With r²SCAN molecular dynamics, we obtain for one impact of a neutral 35 eV Ar atom on a-Si₃N₄ with F and NH after structural rearrangement (normal incidence, impact parameter 1.77 Å to H (0.7 Å above the top) and 1.30 Å to N (at the top), slab at 0 K, depths below the host's highest atom, negative above it) (remark: one trajectory, not a mean; a learned potential made the glass) a depth of the projectile (at 30.6 fs) of 0.11 Å, a depth of the projectile (at 45 fs) of 0.41 Å, a depth of the projectile (at 78.8 fs) of 0.20 Å, a depth of the projectile (at 118.1 fs) of -0.64 Å, a depth of the projectile (at 170.9 fs) of -2.21 Å and a depth of the projectile (at 205.9 fs) of -3.30 Å.